Computed values

HfNiPdSn (space group F-43m) was studied in RPA@r2SCAN, where its alloy formation enthalpy from the Fm-3m parent compounds HfPd$_{2}$Sn and HfNi$_{2}$Sn equals 32.57 meV per atom.